DFT results

According to r2SCAN-D4/SMD//B3LYP-D4, the cleavage of the Ge–Si bond by HF in water for the GeH$_2$(SiH$_3$)-SiH$_3$ cluster model of SiGe (3 further explicit waters, etchant at 1 mol/L, direct path with no adduct) (remark: this method missed its lab check; ωB97M-V's barriers for Ge and SiGe are far above those from measured etch rates) has a Gibbs free energy barrier at 25 °C (largest rise from the reactants or any preceding minimum) of 169.3 kJ/mol and a log10 k (Eyring, per bond, k in s⁻¹, 25 °C, 1 M etchant) of -16.9.

According to LC-ωPBE-D3(BJ)/SMD//B3LYP-D4, the aqueous cleavage of the Si-O bond of SiF3-OSiH3 (a cluster model of SiO2) by HF2⁻ with NH4⁺ (3 further explicit waters, etchant at 1 mol/L, its parts already together, associative path) (remark: this method missed its lab check) has a Gibbs free energy barrier at 25 °C (largest rise from the reactants or any preceding minimum) of 28.6 kJ/mol and a log10 of the Eyring rate constant per bond (s⁻¹) at 25 °C and 1 M preassociated etchant of 7.8.

At the LC-ωPBE-D3(BJ)/SMD//B3LYP-D4 level, the cleavage of the Hf–O bond by H$_2$SO$_4$ in water for the Hf(OH)$_3$-OHf(OH)$_3$ cluster model of HfO$_2$ (3 further explicit waters, etchant at 1 mol/L, its parts already together, a path on which the metal first binds the new group) (remark: this method missed its lab check; the metal has fewer neighbors than in many solids, so may react far more easily than its film; the metal may hold too few waters; ωB97M-V's barriers on metals are below measured ones; forms with a further bridge, which can be much lower, were left out) shows a Gibbs free energy barrier at 25 °C (largest rise from the reactants or any preceding minimum) of 58.1 kJ/mol and a log10 of the Eyring rate constant per bond (s⁻¹) at 25 °C and 1 M preassociated etchant of 2.6.

At the LC-ωPBE-D3(BJ)/SMD//B3LYP-D4 level, aqueous Si-N acid hydrolysis of Si(NH$_2$)$_2$F-N(SiH$_3$)$_2$ (SiN cluster model) with H$_3$O⁺ (3 further explicit waters, etchant at 1 mol/L, associative path) (remark: this method missed its lab check; probably overstates the barrier, as another protonated group would leave first; ωB97M-V's Si-N barriers are far below those from measured etch rates) shows a Gibbs free energy barrier at 25 °C (largest rise from the reactants or any preceding minimum) of 42.6 kJ/mol and a log10 k (Eyring, per bond, k in s⁻¹, 25 °C, 1 M etchant) of 5.3.

At the PBE0-D3(BJ)/SMD//B3LYP-D4 level, aqueous Si-N acid hydrolysis of Si(NHSiH$_3$)$_2$F-NHSiH$_3$ (SiN cluster model) with H$_3$O⁺ (3 further explicit waters, etchant at 1 mol/L, an alternative to the lowest path found, associative path) (remark: this method missed its lab check; ωB97M-V's Si-N barriers are far below those from measured etch rates) shows a Gibbs free energy barrier at 25 °C (largest rise from the reactants or any preceding minimum) of 54.9 kJ/mol.

At the ωB97M-V/C-PCM//B3LYP-D4 level, the aqueous cleavage of the Sn-O bond of Sn(OH)3-OSi(OH)3 (a cluster model of a silicate of Sn) by acid hydrolysis with H3O⁺ (3 further explicit waters, etchant at 1 mol/L, hydrolysis) (remark: this method missed its lab check; the metal has fewer neighbors than in many solids, so may react far more easily than its film; the metal may hold too few waters; ωB97M-V's barriers on metals are below measured ones; forms with a further bridge, which can be much lower, were left out) shows a Gibbs free energy barrier at 25 °C (largest rise from the reactants or any preceding minimum) of 57.7 kJ/mol and a log10 k (Eyring, per bond, k in s⁻¹, 25 °C, 1 M etchant) of 2.7.

At the r2SCAN-D4/SMD//B3LYP-D4 level, the oxidation by H$_2$O$_2$(aq) combined with F⁻ of the silicon-germanium bond in the SiH$_2$(GeH$_3$)-GeH$_3$ cluster used to model SiGe (3 further explicit waters, etchant at 1 mol/L, its parts already together, multistep oxidation) (remark: this method missed its lab check; ωB97M-V's barriers for Ge and SiGe are far above those from measured etch rates) shows a Gibbs free energy barrier at 25 °C (largest rise from the reactants or any preceding minimum) of 70.6 kJ/mol and a log10 of the Eyring rate constant per bond (s⁻¹) at 25 °C and 1 M preassociated etchant of 0.4.

At the PBE0-D3(BJ)/SMD//B3LYP-D4 level, the aqueous cleavage of the Si-N bond of Si(CH3)(NH2)2-NHSiH3 (a cluster model of SiCN) by HF (3 further explicit waters, etchant at 1 mol/L, an alternative to the lowest path found, associative path) (remark: this method missed its lab check; ωB97M-V's Si-N barriers are far below those from measured etch rates) shows a Gibbs free energy barrier at 25 °C (largest rise from the reactants or any preceding minimum) of 64.9 kJ/mol.

At the ωB97M-V/SMD//B3LYP-D4 level, the aqueous cleavage of the Si-H bond of Si(OSiH3)3-H (a cluster model of silicon's native oxide) by water (helped by H3PO4) (3 further explicit waters, etchant at 1 mol/L, associative path) (remark: this method missed its lab check) shows a Gibbs free energy barrier at 25 °C (largest rise from the reactants or any preceding minimum) of 113.7 kJ/mol, a log10 k (Eyring, per bond, k in s⁻¹, 25 °C, 1 M etchant) of -7.1 and a common logarithm of the per-bond second-order rate constant k$_2$ in L mol⁻¹ s⁻¹ (Eyring theory, 25 °C, infinite dilution) of -7.1.

At the PBE0-D3(BJ)/SMD//B3LYP-D4 level, the aqueous cleavage of the Si-Si bond of Si(OSiH3)(SiH3)(OH)-SiH3 (a cluster model of silicon with oxygen) by water (3 further explicit waters, in pure water, associative path) (remark: this method missed its lab check) shows a Gibbs free energy barrier at 25 °C (largest rise from the reactants or any preceding minimum) of 82.4 kJ/mol and a base-10 logarithm of the per-bond Eyring rate (s⁻¹) in neat water at 25 °C of -1.6.

At the PBE0-D3(BJ)/SMD//B3LYP-D4 level, the Si-N bond-breaking reaction in wet etching of silicon nitride (modeled as a Si(OH)$_3$-NHSiH$_3$ cluster) by aqueous OH⁻ with N(CH$_3$)$_4$⁺ (3 further explicit waters, etchant at 1 mol/L, its parts already together, an alternative to the lowest path found, associative path) (remark: this method missed its lab check; ωB97M-V's Si-N barriers are far below those from measured etch rates) shows a Gibbs free energy barrier at 25 °C (largest rise from the reactants or any preceding minimum) of 68.4 kJ/mol.

According to ωB97M-V/SMD//B3LYP-D4, the aqueous cleavage of the Si-N bond of Si(NH2)3-N(SiH3)2 (a cluster model of silicon nitride) by HF with H3PO4 (3 further explicit waters, etchant at 1 mol/L, its parts already together, an alternative to the lowest path found, associative path) (remark: this method missed its lab check; ωB97M-V's Si-N barriers are far below those from measured etch rates) has a Gibbs free energy barrier at 25 °C (largest rise from the reactants or any preceding minimum) of 121.3 kJ/mol.

At the r2SCAN-D4/SMD//B3LYP-D4 level, corner-site Si–N bond hydrolysis of SiF-NH in the Si$_4$(NH)$_6$ cage (cluster representing silicon nitride, H substituents on the other corners, water as solvent, H$_3$PO$_4$ as promoter) (3 further explicit waters, etchant at 1 mol/L, an alternative to the lowest path found, associative path) (remark: this method missed its lab check; ωB97M-V's Si-N barriers are far below those from measured etch rates) shows a Gibbs free energy barrier at 25 °C (largest rise from the reactants or any preceding minimum) of 21.8 kJ/mol.

According to LC-ωPBE-D3(BJ)/SMD//B3LYP-D4, As-doped oxide etching by HF(aq) (cluster SiF$_3$-OAs(OH)$_2$, Si-O bond broken) (3 further explicit waters, etchant at 1 mol/L, an alternative to the lowest path found, associative path) (remark: this method missed its lab check; a structure keeps a stray imaginary mode) has a Gibbs free energy barrier at 25 °C (largest rise from the reactants or any preceding minimum) of 45.4 kJ/mol.

According to ωB97M-V/SMD//B3LYP-D4, the aqueous cleavage of the P-F bond of [PH(O)2-F]⁻ by OH⁻ (3 further explicit waters, etchant at 1 mol/L, direct path with no adduct) (remark: this method missed its lab check; continuum solvation is poor at so high a charge) has a Gibbs free energy barrier at 25 °C (largest rise from the reactants or any preceding minimum) of 81.5 kJ/mol, a log10 k (Eyring, per bond, k in s⁻¹, 25 °C, 1 M etchant) of -1.5 and a common logarithm of the per-bond second-order rate constant k$_2$ in L mol⁻¹ s⁻¹ (Eyring theory, 25 °C, infinite dilution) of -1.5.

According to LC-ωPBE-D3(BJ)/SMD//B3LYP-D4, the Si–O bond-breaking reaction with two HF in aqueous etching of SiO$_2$, modeled by the Si(OH)$_2$F-OSi(OH)$_3$ cluster (3 further explicit waters, etchant at 1 mol/L, its parts already together, an alternative to the lowest path found, associative path) (remark: this method missed its lab check) has a Gibbs free energy barrier at 25 °C (largest rise from the reactants or any preceding minimum) of 52.1 kJ/mol.